Calculations on the V$_{\mathrm{Ge}}$-O$_{\mathrm{i}}$ associate in diamond-cubic Ge (at the measured lattice, charge -1, spin 1/2, about Cs symmetry, nucleus: Ge with 4 Ge at 2.45 to 2.49 Å, 7.51 Å from the atom with the most spin) with r2SCAN on HSE06 geometries (remark: probably depends on the cell's size; sensitive to the k-mesh; the isotropic part lacks core polarization) yield an isotropic ⁷³Ge hyperfine constant of -17.0 MHz and an anisotropic ⁷³Ge hyperfine coupling constant b (A∥ = a + 2b) of -1.16 MHz. With HSE06 (relaxed in HSE06), we obtain for a-In-Ga-Zn-O (In:Ga:Zn = 2:1:1) containing an H_i defect (171-atom sample no. 7) (remark: a learned potential made the glass; not checked against measurements; the RPA puts such levels lower in energy) a (+1/-1) transition level below the conduction band minimum (most stable site for each charge state, hydride only for charge -1) of -0.86 eV and a thermodynamic (+1/-1) level measured downwards from the conduction band minimum, with the site optimized separately for each charge state of -0.47 eV. Calculations on Al–H bond cleavage in AlH(N(CH$_{3}$)$_{3}$)* to form Al(N(CH$_{3}$)$_{3}$)* and H* on Ni(111) with r2SCAN+rVV10//rev-vdW-DF2 (remark: the same calculation in rev-vdW-DF2 missed its lab check) yield an activation energy from the adsorbed reactant of 0.03 eV. Calculations on Ta(CH3)(NH2)Cl2 adsorbed on N-terminated ε-TaN(10-11) with RPBE//rev-vdW-DF2 (remark: the same calculation in rev-vdW-DF2 missed its lab check; some starts fell apart, so it may be short-lived) yield a formation energy (reference states: Ta(s), CH$_{4}$(g), HCl(g), NH$_{3}$(g), H$_{2}$(g)) of -3.25 eV. With scalar-relativistic r2SCAN, we obtain for the Na + Rb system (two neutral atoms in free space) (lowest electronic state found, the interaction energy over the bare nuclei's repulsion) (remark: not checked against measurements) a screening function at an interatomic distance of 3 Å of -0.000104. Calculations on the gas-phase reaction HfH3 → HfH2 + H with a collision-limit estimate on PBE0-D3(BJ) (remark: not checked against measurements) yield a log₁₀ of the upper-bound high-pressure-limit rate coefficient in s⁻¹ at 200 °C of -18.0, a log₁₀ of the upper-bound high-pressure-limit rate coefficient in s⁻¹ at 300 °C of -12.1 and a log₁₀ of the upper-bound high-pressure-limit rate coefficient in s⁻¹ at 400 °C of -8.0. Calculations on a 6-atom In cluster on graphene (unreacted with the surface) with r2SCAN+rVV10 (remark: this method missed its lab check) yield an energy of the heaped or upright form less the flat-lying form of -0.29 eV. With HSE06 on r2SCAN geometries, we obtain for an O atom (bonded to 2 In and 1 Zn; 2.64 Å from the defect) at interstitial H (charge +1; as a hydroxyl; nearest metals Ga at 2.5 Å, Zn at 2.7 Å, Zn at 2.7 Å, In at 2.8 Å and Zn at 2.8 Å) in amorphous InGaZnO4 (cooled at 3 K/ps) (remark: such values missed their lab check; a learned potential made the glass) a C_Q (e²qQ/h) of ¹⁷O of 5.08 MHz. Calculations on the gas-phase dissociative electron attachment e⁻ + pyrazine → C4H3N2⁻ (SMILES [c]1cnccn1) + H with B2GP-PLYP-D3(BJ)//ωB97X-D3(BJ) (remark: not checked against measurements) yield a thermodynamic threshold energy at 0 K of 3.37 eV. With r2SCAN + harmonic transition-state theory, we obtain for migration of the phosphorus interstitial in TiSi$_{2}$ (Fddd) (at rest P takes a site of Si and pushes that atom out, with a the shortest axis and c the longest, in the fastest direction, along [100]) (remark: not checked against measurements; a lower, broken-up form of the interstitial isn't counted; one saddle of the network is mostly a move of host atoms, with an assumed prefactor; an unconverged hop may be higher; the path seems to pass a lower site, so the real barrier is higher; most of the impurity would be trapped at vacancies, so a measured diffusivity would be lower) a log10 of the diffusion coefficient in m²/s at 100 °C of -10.6, a log10 of the diffusion coefficient in m²/s at 400 °C of -9.5, a log10 of the diffusion coefficient in m²/s at 800 °C of -9.1, a diffusion E$_{a}$ (local Arrhenius slope, 400 °C) of 0.16 eV and a log₁₀ of the diffusivity prefactor in m²/s at 400 °C of -8.3. With LAK on r2SCAN geometries, we obtain for an O atom (neighbours Ga at 1.89 Å (which has 4 O), Ga at 1.97 Å (3 O), Zn at 2.15 Å (5 O), Zn at 2.18 Å (4 O); 2.55 Å from the defect) at an O vacancy holding one H (charge -1; as H on metal; the missing O was bonded to 2 Ga and 1 Zn; nearest metals Ga at 1.8 Å, Zn at 2.0 Å, Ga at 2.4 Å, Zn at 2.5 Å and Zn at 3.1 Å) in a-InGaZnO (In:Ga:Zn = 1:3:6) (remark: such values missed their lab check; a learned potential made the glass; it may ionize in a larger cell; metals trap two of the electrons, and in HSE06 such forms are almost never as stable as charge +1) a C_Q (e²qQ/h) of ¹⁷O of -0.95 MHz and a η$_{Q}$ of 0.47. With r2SCAN-D4/SMD//B3LYP-D4, we obtain for aqueous-phase rupture of the Nb–N linkage in NbO(OH)₂-NHNbO(OH)₂, a molecular model of surface-oxidised niobium nitride, by HF together with H₃O⁺ (3 further explicit waters, etchant at 1 mol/L, its parts already together, a path on which the metal first binds the new group) (remark: this method missed its lab check; the metal has fewer neighbors than in many solids, so may react far more easily than its film; the metal may hold too few waters; ωB97M-V's barriers on metals are below measured ones; forms with a further bridge, which can be much lower, were left out) a maximum Gibbs energy rise from the reactants or any minimum to a later transition state at 25 °C of 40.2 kJ/mol and a log10 of the reaction rate per bond in 1/s from the Eyring equation at 25 °C with the preassociated etchant complex at 1 M of 5.7. With transition-state theory on optB88-vdW//r2SCAN+rVV10, we obtain for the reaction [O]* + Mo(CO)6 → [O]Mo(CO)5* + CO at a full inhibitor layer of pivalic acid (bound by tBuCOOH → C5H9O* + O* + ½ H2; 2.6 per nm²) on bare Mo(110) (1.54 nm² cell, gas at 10 Pa) (remark: not checked against measurements; no saddle was found; the product can fall back, so it assumes a further step that takes 1 s; the products lie above the transition state; with estimated vibrations) a lg(r$_{net}$ / s⁻¹) per site, competing pathways excluded, T = 150 °C of -22.2, a lg(r$_{net}$ / s⁻¹) per site, competing pathways excluded, T = 250 °C of -17.5 and a lg(r$_{net}$ / s⁻¹) per site, competing pathways excluded, T = 350 °C of -14.3. With PBE0-D3(BJ) on r2SCAN+rVV10 geometries, we obtain for one NO molecule in organosilicate glass (SiCOH) with one methyl group to three Si (modelled as Si30C10O55H30) (remark: not checked against measurements; the glass is a bond-switching model; the search can miss sites where the gas takes an electron or reacts; in some cells the gas only turns or shifts at the saddle, or the top is approximate, as no saddle converged, or the barrier is only a lower bound for its path, or a lower site may be missing) a median E$_{a}$ for diffusion (highest transition state on the easiest route through the glass vs. the most stable site, n = 5 cells) of 0.64 eV. With PBE0-D3(BJ)/SMD//B3LYP-D4, we obtain for the breaking of the Si-N bond in a cluster model of SiBN, Si(NH$_{2}$)$_{3}$-NHBH$_{2}$, on reaction with HF$_{2}$⁻ in the aqueous phase (3 further explicit waters, etchant at 1 mol/L, associative path) (remark: this method missed its lab check) a free energy of the pre-reaction complex with respect to the isolated reactants at 25 °C of 18.4 kJ/mol, an activation free energy from the separated reactants to the first transition state (Si–F bond formation) at 25 °C of 32.4 kJ/mol, a ΔG for forming the first intermediate, an adduct, from the separate reactants at 25 °C of -19.6 kJ/mol, a relative Gibbs energy of TS2 (hydrogen transfer, 25 °C, separated reactants as zero) of 72.1 kJ/mol, a G$_{rel}$ of intermediate 2 (adduct, 25 °C, reference: reactants at infinite separation) of 46.7 kJ/mol and a free energy of the third transition state (Si-N bond breaking with hydrogen transfer) with respect to the isolated reactants at 25 °C of 57.0 kJ/mol. Calculations on the reaction Si-N + H2O → Si-OH + H-N of one molecule with one Si-N bond in amorphous SiOCN with 11% H (modelled as Si40O40N18C10H14) (at one 1.76 Å bond picked as typical, with the attacked Si bonded to 2 O and 2 N, and the leaving N to 3 Si at angles of 119° and 124° to the bond) with r2SCAN+rVV10 (remark: barely checked against measurements; the glass is a bond-switching model; probably about 0.2 eV too low, to judge by coupled cluster on molecules) yield an E$_{TS}$ − E(lowest state of the molecule beside the bond) of 2.01 eV. Calculations on gaseous Ge(NCO)3 (name: tris(isocyanato)germanium) with ωB97M-V//ωB97X-D3(BJ) (remark: not checked against measurements) yield an AIE of 8.05 eV. With harmonic transition-state theory on RPBE//rev-vdW-DF2, we obtain for CH$_{3}$NH$_{2}$* dissociation into CH$_{3}$* and NH$_{2}$* on Ru(0001) a 200 °C forward rate constant, log10(k/s⁻¹) of -8.4, a 300 °C forward rate constant, log10(k/s⁻¹) of -4.6, a 400 °C forward rate constant, log10(k/s⁻¹) of -1.8, a base-10 logarithm of the per-site reverse rate constant in s⁻¹ at 300 °C and unit coverages of -6.5 and a log10 γ at 300 °C, γ = reaction probability per gas-surface collision of -16.3. Calculations on H interstitial near the nitrided SiO$_{2}$/4H-SiC interface on the polar faces (1.9 Å into the amorphous SiO2 from interface 1, the Si face, (0001), of 4H-SiC against nitrided SiO2, bonded to 1 N at charge +1, bonded to 1 Si at charge -1) with hybrid DFT (HSE06) (remark: one site in one model; a metastable level; this method missed its lab check) yield a position of the 0/-1 charge transition level relative to the valence-band maximum of 4H-SiC of 0.78 eV, a thermodynamic charge-transition level ε(0/-1) below the conduction-band minimum of 4H-SiC of 2.35 eV, a 0/-1 CTL referenced to the VBM of amorphous SiO$_{2}$ of 3.33 eV and a separation between the amorphous SiO$_{2}$ conduction-band edge and the 0/-1 trap level, E$_{C}$ − E$_{t}$ of 4.15 eV. With HSE06 on r2SCAN geometries, we obtain for a Ga atom (bonded to 4 O at 1.82 to 1.88 Å) (the 2nd highest in coupling of 3 such) in non-crystalline Ga$_{2}$O$_{3}$ (defect-free, quenched sample 4) (remark: such values missed their lab check; a learned potential made the glass) a ⁷¹Ga quadrupole coupling C_Q (eQV_zz/h) of -12.9 MHz. With r2SCAN-D4/SMD//B3LYP-D4, we obtain for the aqueous reaction in which F⁻ breaks the Ge-Ge bond of the Ge model cluster GeH$_{2}$(OH)-GeH$_{3}$ (3 further explicit waters, etchant at 1 mol/L, a second alternative to the lowest path found, associative path) (remark: this method missed its lab check; rough, as a constrained structure stands in for a saddle; ωB97M-V's barriers for Ge and SiGe are far above those from measured etch rates) a maximum Gibbs energy rise from the reactants or any minimum to a later transition state at 25 °C of 119.1 kJ/mol. Calculations on the etch step (*O)SiF3 + HCl(g) + NH3(g) → *OH + NH3(g) + SiClF3(g) (HCl breaking the last Si-O back bond, with NH3 as the proton's relay; once the site has reacted with 2 HF) on a-SiO$_{2}$ with 4.1 surface OH sites per nm² (at the Si that starts bonded to F at 1.56, F at 1.57, F at 1.57 and O at 1.60 Å, whose 1.60 Å bond breaks, 1.45 nm² cell) with r2SCAN+rVV10 (remark: one patch of a glass that a learned potential made; one site of one small amorphous model; the surface is metastable, as it has a lower form) yield a slab HOMO energy vs. vacuum before the reaction step of -8.19 eV, a slab conduction band minimum (CBM) including surface states, relative to vacuum, before reaction of -1.76 eV, a highest occupied energy level of the slab relative to vacuum after the reaction step and removal of any gaseous product of -7.97 eV and a bottom of the slab's unoccupied states relative to vacuum at the end of the step, with any evolved gas removed of -1.53 eV. Calculations on a t-HfO$_{2}$ (100) slab in vacuum (P42/nmc, 8 cation layers) (indexed on a 3.6 × 3.6 × 5.2 Å cell, with 3 NH3 taken up on each face per 37 Å² cell) with one-shot HSE06 on r2SCAN+rVV10 orbitals and geometries (remark: not checked against measurements) yield an E$_{surf}$ (mean of both faces, relative to the crystal and free NH3 at 0 K) of 0.34 J m-2, an energy with respect to the bulk monoclinic (P21/c) phase and isolated NH$_{3}$ at 0 K of 253.1 meV per cation and a bulk energy of the parent phase with respect to monoclinic P21/c bulk of 155.5 meV per cation. Calculations on the first transition state in the aqueous cleavage of the Si-H bond of Si-H at a corner of a ten-atom cage cut from silicon and capped with H, as on a (111) face (a cluster model of silicon) by F⁻ (3 further explicit waters, etchant at 1 mol/L, associative path; at this point: Si-F forms) with B3LYP-D4/C-PCM yield a Si(central)–H(leaving) bond length of 1.490 angstrom, an imaginary-mode frequency ν$_{i}$ (magnitude) of 60 1/cm, a forming Si–F bond distance of 2.083 angstrom and an attack angle relative to the bond to the leaving group of 82 °.